First-principles data

r2SCAN on HSE06 geometries predicts that an Y_Ge-Al_Ge pair in α-quartz germanium(IV) oxide (charge -1, spin 1/2, about C1 symmetry, nucleus: Ge with 4 O at 1.71 to 1.75 Å, 3.58 Å from the atom with the most spin) (remark: the isotropic part lacks core polarization) has a ⁷³Ge Fermi contact hyperfine interaction of 2.99 MHz and a uniaxial part (A∥ − A_iso)/2 of the Ge-73 hyperfine tensor of 0.04 MHz.
LAK predicts that C interstitial in a stack of amorphous HfO2 between two TiN(001) electrodes (in the outermost atomic layer of the electrode at interface 1, areal density 8.6×10¹³ cm⁻²) (remark: one site in one model) has a QTAIM atomic charge of C of -0.77 e.
harmonic transition-state theory on r2SCAN+rVV10//rev-vdW-DF2 predicts that the reaction RhO(MeCp)* → Rh(MeCp)* + O* on Rh(100) (remark: the same calculation in rev-vdW-DF2 missed its lab check on barriers; a bond is so stretched that an adsorbate may be little more than its pieces) has a log10(k_1/s⁻¹), forward step, T = 200 °C of 9.2, a log10(k_1/s⁻¹), forward step, T = 300 °C of 9.8 and a log10(k_1/s⁻¹), forward step, T = 400 °C of 10.2.
PBE0-D3(BJ)//ωB97X-D3(BJ) gives the gas-phase protolysis B(CH3)2(NH2) + NH3 → B(CH3)(NH2)2 + CH4 (remark: the same calculation in ωB97M-V missed its lab check on activation energies) a 298 K activation enthalpy for the singlet channel measured from the separated-reactant asymptote of 152.6 kJ mol⁻¹.
ωB97M-V//r2SCAN+rVV10 with a CCSD(T) cluster correction predicts that the etch step (*O)SiF3 + HF(g) + NH3(g) → *OH + NH3(g) + SiF4(g) (HF breaking the last Si-O back bond, with NH3 as the proton's relay; once the site has reacted with 2 HF) on hydroxylated α-cristobalite SiO2(101) with 4.9 single silanols per nm² (A = 1.63 nm² per surface cell) (remark: not checked against measurements; a proton is already shared or passed in the adsorbed state) has a co-adsorption energy of both molecules before reaction (negative if bound) of -1.59 eV.
HSE06 predicts that In_Hf near the a-HfO2/a-InGaZnO4 interface (interface 1, depth 1.5 Å into a-HfO2, 6 oxygen neighbors) (remark: one site in one model; includes a wider rearrangement of the stack; involves a charge at which the stack's own anions bond to each other; not converged with the cell's size; this method missed its lab check) has an E_t − E_v (+1/-1), a-InGaZnO4 of 1.72 eV, a thermodynamic transition level (+1/-1), energy below the conduction band minimum of amorphous InGaZnO4 of 0.90 eV, an E_t − E_v (+1/-1), a-HfO2 of 1.42 eV and a thermodynamic transition level (+1/-1), energy below the conduction band minimum of amorphous HfO2 of 4.14 eV.
r2SCAN+rVV10 predicts that the etch step (*N)SiF3 + CH3F(g) → *N(CH3) + SiF4(g) (CH3F breaking the last Si-N back bond; once the site has reacted with 2 HF) on amorphous Si3N4 terminated with 4.3 F atoms and 4.3 NH groups per nm² (initial coordination shell of the reacting Si: 3 F at 1.57, 1.58 and 1.58 Å plus 1 N at 1.67 Å, scissile bond 1.67 Å, supercell area 1.16 nm²) (remark: not checked against measurements; its edge-sharing tetrahedra may be unusually reactive; one patch of a glass that a learned potential made; one site of one small amorphous model; the surface is metastable, as it has a lower form) has a reaction energy ΔE_r (free reactants → free products) of -0.63 eV, an E(adsorbed products) − E(separated reactants) of -0.99 eV and a desorption energy E_des of the volatile product of 0.36 eV.
HSE06 gives a Sc_Hf-N_O pair in HfZrO4 (hafnium zirconate) [Pc] (polar orthorhombic phase, Hf and Zr in alternate (001) planes, charge +3, spin 1/2, on the O site with 2 Hf and 1 Zr at a mean 2.11 Å, about C1 symmetry, nucleus: N with 2 O at 1.34 to 1.35 Å, 1 Sc at 2.29 Å and 1 Hf at 2.30 Å, part of the defect and with the most spin) a net p-electron spin within the atom's projector augmented-wave sphere of 0.411 electrons.
rev-vdW-DF2 gives the reaction Ni(EtCp)2* → Ni(EtCp)* + (EtCp)* on Ni(111) (remark: this method puts whole depositions too far uphill) a reaction energy with each species adsorbed separately of -1.78 eV.
TASK on r2SCAN+rVV10 geometries gives an MFM capacitor at V = 0 (film: Pca21 Hf0.5Zr0.5O2 (001), both electrodes: RuO2 (100) with O termination) (8 cation planes thick, ordered alloy, rutile RuO2 strained to fit the film, abrupt single-domain model, polarization counted from cubic fluorite, with 1/2 O removed and 1/2 F added for each outermost cation at its top interface, polarized toward the top interface) (remark: the same calculation in HSE06 missed its lab check; an electrode reconstructed) an electron Schottky barrier height with polarization pointing away from the interface of 4.17 eV, a conduction-band offset from the electrode Fermi level (P toward the interface) of 2.62 eV, a hole Schottky barrier height with polarization pointing away from the interface of 1.16 eV and a hole Schottky barrier height with polarization pointing toward the interface of 2.71 eV.
RPBE//rev-vdW-DF2 gives the reaction Ru(PhEt)(chd)* → Ru(chd)* + PhEt* on Ru(10-15) precovered with 11.8 H per nm² (1.69 nm² cell, PhEt: ethylbenzene, chd: 1,3-cyclohexadiene) (remark: an adsorbate's ring lies on the surface, and has nearly left its metal; the barrier may be too high, as the path starts above the reactants' lowest state) an activation barrier relative to the adsorbed reactant of 0.35 eV.
PBEsol predicts that an unsupported (111) film with a thickness of 1.13 nm, made of Pt (platinum) [Fm-3m] (slab of 5 atomic layers, ordered F adlayer (7.5 atoms/nm²) on the top surface, 300 K, transport along [1-21]) (remark: not checked against measurements) has a ballistic Landauer conductance per width of 23.5 G₀/nm, a Sharvin conductance per unit cross section G_Sh/A of 1.61 ×10¹⁵ S/m², a (G_bal/A)/(G_bal/A)_bulk of 0.745, a (σ/τ)/(σ/τ)_bulk at equal constant τ of 0.500 and a ballistic conductance normalized to the clean-film value in the same crystallographic direction of 0.859.
ωB97X-D3(BJ) predicts that the reactant complex of the gas-phase ligand exchange TaBr5 + Al(N(CH3)2)3 → Ta(N(CH3)2)Br4 + Al(N(CH3)2)2Br (singlet) has a S − ΣS(free reactants) at 298 K, 1 bar of -177.8 J/(mol K), an additional inter-reactant Ta–H bond distance of 2.12 Å, an order of the additional tantalum-hydrogen bond between the two reacting species from Mayer analysis of 0.17 and a sum of Hirshfeld atomic charges Σq over the fragment from reactant 1 of 0.06 e.
rev-vdW-DF2 gives the band of the antisymmetric C-H stretch of CH3 bonded to N (2 modes per cell) at the reacting site before the step NMe2* → NMe* + CH3* (earlier: NMe2 is adsorbed alone) on bare Mo(110) surface (A_cell = 1.1 nm²) (remark: such values missed their lab check in r2SCAN+rVV10) an intensity-weighted centroid of the harmonic frequencies of 2944 cm⁻¹.
r2SCAN ΔSCF gives a W atom (bonded to 1 O at 1.95 Å, 1 N at 2.08 Å and 6 W at 2.72 to 3.32 Å; bonded to the added N; in the electrode's outer plane that the polarization points away from) at N on O's site (1.3 Å outside the electrode's outer plane that the polarization points away from) in a stack of W(001)/o-Hf0.5Zr0.5O2/W(001) capacitor with an excess of 6.0 O/nm² (remark: atoms' shifts narrowly missed their lab check; one small model of the interface; the stack has a lower, rebuilt form) an E_B(W 4f, with defect) − E_B(W 4f, same atom without defect) of -0.10 eV.
r2SCAN predicts that Bi replacing Al in NbAl3 (niobium trialuminide) [I4/mmm] (lowest-energy inequivalent site, rich limits bounded by the elemental phases or spontaneous vacancy formation, competing compounds not considered) (remark: not checked against measurements) has a dissolution energy of Bi from bulk Bi (Nb-rich) of 1.87 eV and a dissolution energy of Bi from bulk Bi (Al-rich) of 2.51 eV.
PBEsol on HSE06 geometries gives a Zn_Al-Be_Al pair in AlN (aluminium nitride) (charge -1, spin 1/2, about Cs symmetry, nucleus: Al with 4 N at 1.87 to 1.90 Å, 1.9 Å from the atom with the most spin, mean of 2 alike) a quadrupole coupling constant C_Q(²⁷Al) of 3.61 MHz and a site spin magnetisation (Voronoi-cell integration) of 0.001 electrons.
r2SCAN predicts that a Ga atom (neighbours O at 1.85, 1.86 and 1.90 Å; H at 1.57 Å; nearest metal Zn at 3.03 Å; 1.57 Å from the defect) at an O vacancy holding one H (charge +1; as H on metal; the missing O was bonded to 1 Ga and 2 Zn; nearest metals Ga at 1.8 Å, Zn at 1.9 Å, Zn at 2.1 Å, Zn at 2.9 Å and Ga at 3.3 Å) in a-In–Ga–Zn–O with cation ratio In:Ga:Zn = 2:1:3 (remark: such values missed their lab check; a learned potential made the glass) has a nuclear quadrupole coupling constant C_Q of ⁷¹Ga of 18.0 MHz and an EFG tensor asymmetry of 0.84.
r2SCAN gives Cl-doped MgZnO2 (Pmc2₁), 3.12% Cl_O, 1.3×10²¹ cm⁻³ (ordered alloy, periodic array of neutral dopants, site beside 2 Mg and 2 Zn, at the undoped r2SCAN lattice, site symmetry m, no spin-orbit coupling) (remark: the same calculation in HSE06 missed its lab check; another form is close in energy, and other methods may prefer it) a theoretical band gap change of the undoped host at the same electron concentration in a jellium background of -0.030 eV, a blue shift of the absorption edge of the undoped host at the same electron concentration in jellium of 1.085 eV, an optical effective mass m*_opt of the dopant-free host with as many extra electrons and a uniform neutralizing background of 0.505 m0 and a Drude plasma frequency of the pristine host with the same electron concentration and a uniform compensating background of 1.90 eV.
B3LYP-D4/C-PCM with no outer waters predicts that [Zn(C3H4N2)3(H2O)3]²⁺(aq) (octahedral, singlet, ligand bound by 3 ring N, protonated at ring N ×3; ligand, in any protonation state: imidazole) has a largest harmonic wavenumber of 3836 cm⁻¹.
HSE06 gives a Si dangling bond (backed by three N) with added H near the interface of Si3N4 on GaN(1-100) (4.5 Å into the amorphous Si3N4 from interface 1) (remark: one site in one model) a spin-only total magnetic moment of the supercell, charge state 0 of 0.00 Bohr magnetons.
HISS gives one Cl atom replacing one O atom in amorphous In-Ga-Zn oxide (In:Ga:Zn atomic ratio 1:1:4) (site average) (remark: a learned potential made the glass; not checked against measurements; the sites that gave a value needn't be typical) a Fermi level, counted upwards from the conduction band minimum, at which the ion takes two electrons and parts into a neutral O vacancy and a distant ion (charge +1) of 0.08 eV.
rev-vdW-DF2//r2SCAN+rVV10 predicts that the reaction F* + H* → HF(g) (recombinative desorption) at two bonded surface atoms (Ge-F and Ge-H) on otherwise H-terminated Ge(110) (lateral cell area of 1.36 nm²) (remark: r2SCAN+rVV10 missed its lab check on barriers) has an activation barrier of 1.88 eV and a reverse activation energy from the adsorbed products of 0.78 eV.
RPBE on r2SCAN geometries gives Sb_Mo in Mo2C (molybdenum hemicarbide) [Pbcn] (remark: not checked against measurements) a Sb impurity formation energy, referenced to bulk Sb and bulk Mo of 4.00 eV.
r2SCAN gives an Y_Zr-Si_Zr pair in monoclinic zirconium(IV) oxide [P2_1/c] (charge -1, C1 symmetry, atom: the defect's Si, with 4 O as neighbours) a largest eigenvalue of the on-site force-constant matrix (all other atoms held fixed) of 46.5 eV/Å², an on-site force constant along the intermediate principal axis (all other atoms fixed) of 41.1 eV/Å² and a lowest eigenvalue of the single-atom Hessian (all other atoms frozen) of 28.7 eV/Å².
rev-vdW-DF2 predicts that an ordered monolayer of the phosphonic acid C11H25O4P (R-PO(OH)2 → RPO3H* + H*, R = 11-hydroxyundecyl, H* on a surface anion) on unpassivated (10-10) face of wurtzite ZnO (Γ = 2.98 molecules nm⁻², 1/cell) (remark: this kind of calculation missed its lab check; such tilts were far too large) has a tilt angle of the tails relative to the surface normal of 55 degrees.
r2SCAN+rVV10 predicts that a shorted capacitor of polar (Pca21) Hf0.5Zr0.5O2 (001) on Ti-ended TiN(111) and under Mo(110) (8 cation planes thick, ordered alloy, rock-salt TiN and bcc Mo strained to fit the film, abrupt single-domain model, polarization counted from cubic fluorite, polarized toward the top interface) (remark: not checked against measurements) has an E_⊥ in the film (normal to the film plane, negative if opposing P) of 3.4 MV/cm.
r2SCAN gives an O atom (neighbours Zn at 2.01 Å (which has 4 O), In at 2.09 Å (5 O), Zn at 2.15 Å (5 O), In at 2.15 Å (5 O); 2.88 Å from the defect) at interstitial H (charge -1; as H on metal; nearest metals In at 1.8 Å, In at 1.9 Å, Zn at 2.8 Å, Ga at 2.9 Å and Zn at 3.2 Å) in a-In–Ga–Zn–O with cation ratio In:Ga:Zn = 5:1:3 (remark: such values missed their lab check; a learned potential made the glass; usually not the lowest form at this charge) an electric quadrupole coupling constant C_Q of the O-17 nucleus of -2.22 MHz and an EFG tensor asymmetry of 0.68.
rev-vdW-DF2 predicts that Si2H6 adsorbed on Si-terminated CoSi2(111) precovered with 3.4 (EtCp) per nm² (1.49 nm² cell) (remark: the layer has a lower arrangement that the search missed) has a sum of net atomic Bader charges over the adsorbate of 0.01 e, a ΔΦ_ads of 0.07 eV and a highest harmonic vibrational frequency of the adsorbate of 2169 cm⁻¹.
TASK on r2SCAN geometries gives hexagonal GaN (P63mc) with F substituting for 6.25% of the N atoms (2.7×10²¹ cm⁻³) (neutral dopant superlattice, lattice fixed at the undoped r2SCAN value, C_s site, without SOC) (remark: not checked against measurements; another form is close in energy, and other methods may prefer it) a doping-induced valence band edge shift (aligned at the host cores) of -0.139 eV, an unfolded spectral weight of the valence band maximum of 82 % and a projection of the VBM state onto F of 0.5 %.
r2SCAN predicts that a V_O-Sr_Hf pair in monoclinic hafnium(IV) oxide (oxygen site having 3 hafnium neighbours, mean distance 2.08 Å, excess of spin-up over spin-down worth 0 μB at charge 0 and 1 μB at charge -1) (remark: such energies were too low in their lab check) has a vertical absorption energy for exciting an electron from the defect at charge -1 to the conduction band of 2.28 eV.
finite-field PBEsol predicts that those unreacted O-H bonds that were held in place (6 per cell) around the step O-H* + SiMe3(NMe2) → O-SiMe3* + HNMe2 on amorphous InGaZnO4 with 6.9 OH per nm² (1.2 nm² cell) (remark: not checked against measurements; one small patch, and a learned potential made the glass; each bond is taken as a local mode) has a total IR int. of their str. modes (before step, out-of-plane E-field) of 86 km/mol.